DFT results

compound  symmetry  method  enthalpy of formation [eV/atom]
Mg3NiCr8O16  Cm  PBE+U  -2.49
MnP-type palladium monogermanide  -  DFT (PBEsol)  -0.51
Rb<sub>3</sub>Sb<sub>2</sub>Cl<sub>9</sub>  P321  DFT (PBEsol)  -1.43
MnBi2Se4  R-3m  optB88-vdW  -0.42